Compound & Space group & Theory & Density of states within about 0.2 eV of the Fermi energy [states/eV per atom] & Average Fermi velocity [10⁵ m/s] \\
\hline
NaTl & Fd-3m & r2SCAN+SOC & 0.191 & 4.441 \\